Simulation summary

## SiGe (F-43m) with Mn on 1.56% of the Ge sites (3.7×10²⁰ cm⁻³), ordered alloy, periodic array of neutral dopants, at the undoped r2SCAN lattice, no spin-orbit coupling
LAK on r2SCAN geometries results
remark: not checked against measurements; its carriers are neither clearly free nor bound; the valence band edge is ill-defined
calculated mean energy of the majority-spin Mn d level in the gap above the valence band edge: 0.13 eV
calculated E_min(Mn d, majority spin, gap) − E_VBM: 0.05 eV
calculated upper edge of the majority-spin Mn d in-gap level relative to the VBM: 0.40 eV
majority-spin in-gap Mn d level occupation: 65 %
Mn contribution to the Mn d level within the band gap, majority-spin channel: 29 %

## wurtzite-phase Al0.86B0.14N (0001) layer between two grounded N-terminated MoN (0001) contacts, 8 cation layers thick, ordered alloy with zigzag minority-cation chains, NiAs-type MoN strained to match the film, abrupt interfaces, single domain
r2SCAN+rVV10 results
remark: not checked against measurements; the electrode is strained by up to 6.4%; an electrode reconstructed; sensitive to spin
internal electric field along the film normal (positive along the polarization): -8.9 MV/cm

## NH2/NH-terminated a-Si3N4 (4.3 NH2 nm⁻², 4.3 NH nm⁻²), etch step (*N)2(*NH)Si(OH) + H2O(g) → (*N)2Si(OH)2···*NH2 (H2O adding across the Si-N back bond (to *NH), with a neighbouring group of the surface as the proton's relay), the Si of the starting SiON₃ unit, with bonds of 1.64 Å to O and 1.71, 1.79, 1.86 Å to N, 1.16 nm² cell
HSE06-D3(BJ)//r2SCAN+rVV10 results
remark: one patch of a glass that a learned potential made; one site of one small amorphous model; the surface is metastable, as it has a lower form
calculated energy gap Eg of the thin slab with its surface states prior to the reaction: 4.48 eV
highest occupied orbital energy of the initial slab on the absolute vacuum scale: -5.35 eV
lowest unoccupied level of the slab relative to the vacuum level before reaction: -0.87 eV

## Al substituting for Si at the Σ3 (112)[1-10] symmetric tilt grain boundary in fluorite CoSi2, substituting for Si 1.3 Å from the boundary plane, one solute atom per 1.04 nm²
r²SCAN results
remark: not checked against measurements
solute binding energy relative to a substitutional site in bulk CoSi2, negative if bound: -0.58 eV

## (0001) face of 4H-SiC with one hydrogen atom bonded to every surface silicon atom, etch step (*C)3Si• + CCl4(g) → (*C)3SiCl + CCl3(g) (the dangling bond taking Cl from CCl4), 0.98 nm² surface cell
HSE06-D3(BJ)//r2SCAN+rVV10 results
remark: this method missed its lab check on barriers; no saddle was found; on the hexagonally stacked one of this polytype's two terraces; semilocal DFT tends to lower or remove radicals' barriers
maximum energy increase from any state to any later state along the reaction path, counting desorption: 0.36 eV

## m-ZrO2, Pt_Zr, spin magnetic moments of 1 and 0 μB in charge states -1 and -2, respectively, metastable in charge state -1
r²SCAN results
remark: one charge is never the lowest (negative U); the carrier changes its orbital on the way; such barriers missed their lab check, and real ones can be far lower
classical barrier for electron capture at charge state -1 (configuration-coordinate diagram): 0.62 eV
ΔEb for e⁻ capture (Marcus), initial charge state -1: 0.67 eV

## α-Al2O3 [R-3c, #167], Hf_Al-Mg_Al, charge +1, spin 1/2, about C1 symmetry, nucleus: Al with 6 O at 1.85 to 1.96 Å, 1.94 Å from the atom with the most spin
HSE results
remark: the isotropic part lacks core polarization
²⁷Al principal hyperfine constant Aii (smallest in magnitude): -11.6 MHz
principal ²⁷Al hyperfine coupling of second-largest magnitude: -14.1 MHz
largest-magnitude principal value of the ²⁷Al hyperfine tensor: -14.2 MHz

## non-crystalline In–Ga–Zn oxide with [In]:[Ga]:[Zn] = 1:1:2, O atom (of a hydroxyl; neighbours Ga at 2.07 Å (which has 5 O), In at 2.12 Å (4 O); H at 0.979 Å; 0.98 Å from the defect) at interstitial H (charge +1; as a hydroxyl; nearest metals Ga at 2.5 Å, In at 2.6 Å, In at 2.7 Å, Ga at 2.9 Å and Zn at 3.0 Å), broadened by 1 eV, energy scale aligned to the experimental peak of ZnO
LAK with a full core hole on r2SCAN geometries results
remark: not checked against measurements; a learned potential made the glass
O K-edge absorption cross section at the 1st of 2 peaks: 1.38 Mb
cross section at the 2nd of 2 maxima in the O K-edge NEXAFS: 0.81 Mb

## [Ir(C6H5N3)(OH)(H2O)4]²⁺ dissolved in water, octahedral, singlet, ligand bound by 1 ring N, protonated at ring N; ligand, in any protonation state: benzotriazole
ωB97M-V/SMD//B3LYP-D4 with 12 explicit outer waters results
net intrinsic atomic orbital charge of the outer-sphere water molecules: 0.56 e

## InP [F-43m], Te on P's site at the P core of the 90° Shockley partial, Burgers vector 1/6⟨112⟩, line along ⟨110⟩, glide plane (111), core structure: glide set, with the double-period reconstruction, one defect per 16.7 Å of line
r²SCAN results
remark: not checked against measurements; includes the potential of a charged line, which depends on the cell
(+1/-1) transition level above the bulk valence band maximum for the defect at the dislocation core: 0.65 eV

## clean (111) surface of bixbyite Y2O3, reaction YCl3(DME)* + 3 H* (on O) → Y vacancy holding 3 H + YCl3(DME)(g) (DME = 1,2-dimethoxyethane) at a top Y atom (originally bonded to 5 O), 1.94 nm² surface cell
ωB97M-V//r2SCAN+rVV10 results
remark: not checked against measurements; a state may be metastable
desorption energy of the etching product: 6.88 eV

## bare β-Ga2O3 (010) surface, surface Ga atom (bonded to 3 O, and to Cl of the adsorbate; 0.1 Å below the adsorbate-free surface's top heavy atom; one of 4 alike) beside reacted SiCl4 (split into Cl2Si (on O) and 2 × Cl (on Ga)), 0.73 nm⁻² coverage
PBEsol ΔSCF on r2SCAN+rVV10 geometries results
remark: its lab check passed, but had no case like this; the surface is metastable, as it has a lower form; its calibration, in a metal, may not carry over; other products may be lower
binding energy Eb of the gallium 2p3/2 level with respect to the vacuum level of the surface without adsorbates (calibrated to one measured line): 1123.32 eV

## adsorption of MoCl5 on bare hexagonal La2O3(0001), undissociated, 0.83 molecules/nm²
r2SCAN+rVV10 results
minimum Cl-La distance between adsorbate Cl and surface La: 3.09 Å
minimum Mo-O distance between adsorbate Mo and surface O: 1.79 Å
largest Mo-Cl bond length change upon adsorption: 0.264 Å

## bixbyite In2O3, Ga_In-Si_In, energetically preferred configuration in each charge state
HSE results
remark: not checked against measurements
formation enthalpy change ΔHf of the defect (q = +1, EF = E_VBM) at -1.5% hydrostatic volumetric strain: -278 meV
formation enthalpy change ΔHf of the defect (q = +1, EF = E_VBM) at +1.5% hydrostatic volumetric strain: 258 meV
ΔEf at -2% biaxial strain in the (001) plane, lowest-energy defect orientation, q = +1, EF = E_VBM: -468 meV
ΔEf at +2% biaxial strain in the (001) plane, lowest-energy defect orientation, q = +1, EF = E_VBM: 199 meV
E_form(ε = -1%) − E_form(ε = 0), uniaxial σ ∥ [110], q = +1, EF = EV, lowest-energy orientation: -106 meV
E_form(ε = +1%) − E_form(ε = 0), uniaxial σ ∥ [110], q = +1, EF = EV, lowest-energy orientation: -35 meV

## H2 adsorbed on the Cl-precovered (8.1 nm⁻²), Si-terminated (112) surface of tetragonal MoSi2, surface cell area 1.24 nm²
rev-vdW-DF2 results
remark: the surface itself rearranges; the layer rearranges into a lower form than its reference; may include a further rebuilding of the surface
adsorbate net charge from Bader charge analysis: 0.00 e
change in surface work function after adsorption: 0.01 eV
highest harmonic wavenumber of the adsorbate: 4281 cm-1

## Al(CH3CH(CH2)CH3)3 adsorbed on Al/Sc-terminated Al3Sc(111) precovered with 6.9 Br per nm², 2.03 nm² cell
r2SCAN+rVV10//rev-vdW-DF2 results
remark: the same calculation in rev-vdW-DF2 missed its lab check on clean surfaces; it binds differently on the clean surface
shift in adsorption energy vs. the clean surface (positive if weaker): 0.77 eV

## cubic diamond (C), Ag_C, q = +1, S = 1, approx. C3v
r2SCAN on HSE06 geometries results
total net spin on silver atoms: 0.30 electrons
total net spin on carbon atoms: 1.70 electrons

## w-ZnO:Be with Be at 8.33% of cation sites, Zn44Be4O48 SQS (one configuration), (0001) film strained biaxially by +2%, homogeneous +P to -P or reverse switching through the layered hexagonal structure
GGA-PBEsol results
remark: the same calculation in r2SCAN+rVV10 missed its lab check; real films switch at far lower fields
intrinsic coercive field from max. dE/dP along the path, forward switching: 21.9 MV/cm
backward intrinsic coercive field (maximum-slope estimate from the switching path): 21.8 MV/cm

## MIM structure with a monoclinic ZrO2(010) dielectric, TiN(001) electrodes and 5.5 × 10¹⁴ cm⁻² of excess O, added O atom (bonded to 1 Ti at 1.75 Å and 2 Zr at 2.30 to 2.38 Å; 2.5 Å into the monoclinic ZrO2(010) from the electrode's outer plane) at interstitial O (2.5 Å into the monoclinic ZrO2(010) from the electrode's outer plane) in a stack
r2SCAN ΔSCF results
remark: atoms' shifts narrowly missed their lab check; one small model of the interface; includes a wider rearrangement of the stack; atoms move off their sites; the oxide's binding energies are probably too high
O 1s core-electron binding energy (CEBE) from the Fermi level, with one-line calibration to experiment: 529.69 eV

## non-crystalline In–Ga–Zn oxide with [In]:[Ga]:[Zn] = 4:1:1, In atom (bonded to 6 O; 3.24 Å from the defect) at interstitial H (charge +1; as a hydroxyl; nearest metals Ga at 2.7 Å, In at 2.7 Å, In at 2.8 Å, In at 2.9 Å and In at 3.0 Å)
r²SCAN results
remark: such values missed their lab check, which had only other elements; a learned potential made the glass; includes a lasting rearrangement of the glass; the sign means little, as η is near 1
¹¹⁵In C_Q: -214 MHz
asymmetry ηQ of the quadrupole coupling tensor: 0.96

## gaseous SiF3(hmds)⁺, doublet, cation of: (bis(trimethylsilyl)amino)trifluorosilane
ωB97X-D3(BJ) results
charge of the central silicon atom in the Hirshfeld scheme: 0.67 e
Hirshfeld charge on each F atom: -0.14 e
Hirshfeld charge on the bis(trimethylsilyl)amido ligand: 0.75 e
Hirshfeld α−β spin population on the central Si atom: 0.05
Hirshfeld spin density on each fluorine atom: 0.01
Hirshfeld spin population on the bis(trimethylsilyl)amido ligand: 0.93

## TiSi [Pnma, #62], Pd diffusion by exchange with a vacancy, Ti-site substitution plus Ti vacancy, b < c < a cell convention
r²SCAN results
remark: not checked against measurements
binding energy of the solute–vacancy pair (positive values mean binding): 0.47 eV

## alpha-quartz SiO2 [P3221, #154], B_i, spin magnetic moments of 1 and 0 μB in charge states +2 and +1, respectively, metastable in charge state +2
r²SCAN results
remark: one charge is never the lowest (negative U); such barriers missed their lab check, and real ones can be far lower
classical barrier for electron capture at charge state +2 (configuration-coordinate diagram): 2.25 eV
classical hole-capture energy barrier from the crossing of the configuration-coordinate curves, initial charge +1: 0.28 eV

## anatase TiO2 [I41/amd], Cr on Ti's site, charge +2, spin 1, about Cs symmetry, nucleus: Cr with 6 O at 1.62 to 2.06 Å, part of the defect and with the most spin
HSE results
remark: not checked against measurements; a lower, rearranged state exists; the ground state is unsure
chromium-53 nuclear quadrupole coupling constant (NQCC): -18.5 MHz
asymmetry of the EFG tensor: 0.69